{"formula": "amorphous Hf0.5Si0.5O1.71N0.19 on GaN", "xc": "r²SCAN with hybrid band edges", "remark": "a learned potential made the glass; this method failed a lab check: barrier for electrons", "conduction band offset (Hf0.5Si0.5O1.71N0.19 relative to GaN) [eV]": 2.50}
{"formula": "RuZn3 in contact with Ge (111)", "xc": "r²SCAN with HSE06 band edges", "remark": "this method failed its lab check", "φ_Bn [eV]": 0.67, "φ_Bp [eV]": -0.01}
{"formula": "Ge in place of Si at the interface of NiSi2(111) on Si(111), type A", "case": "1.95×10¹⁴ per cm²", "xc": "HSE06 hybrid DFT", "remark": "an idealized interface; the same calculation in r2SCAN failed its lab check", "n-type Schottky barrier height [eV]": 0.70, "Schottky barrier height to p-type material, φ_Bp [eV]": 0.45}
{"formula": "IrGe in contact with 3C-SiC (110)", "xc": "r²SCAN with HSE06 band edges", "remark": "this method failed its lab check", "φ_Bn [eV]": 0.98, "φ_Bp [eV]": 1.24}
{"formula": "NiSi(001)/Si(001) interface with Sc substituted for Ni", "case": "1.12×10¹⁴ per cm²", "xc": "r2SCAN meta-GGA", "remark": "another sort of site lies lower; a nearly equal site gives another shift; an idealized interface; this method failed its lab check", "n-type Schottky barrier height [eV]": 0.43, "Schottky barrier height to p-type material, φ_Bp [eV]": 0.35}
{"formula": "Fm-3m NbC (100) contact on Cm B4C (010)", "xc": "r²SCAN+rVV10 with HSE06 band edges", "remark": "this method failed a lab check: a barrier's change between two metals on one substrate", "φ_Bn [eV]": 2.35, "φ_Bp [eV]": 1.43}
{"formula": "TiN in contact with CdTe (110)", "xc": "r²SCAN with HSE06 band edges", "remark": "this method failed a lab check: a barrier's change between two contacts on one III–V crystal; this method failed a lab check: a barrier's change between two nitrides or other such compounds on Si or Ge", "φ_Bn [eV]": 0.33, "φ_Bp [eV]": 0.91}
{"formula": "α-FeSi2 in contact with H-terminated diamond (100)", "xc": "r²SCAN with HSE06 band edges", "remark": "this method failed its lab check", "φ_Bn [eV]": 2.57, "φ_Bp [eV]": 2.73}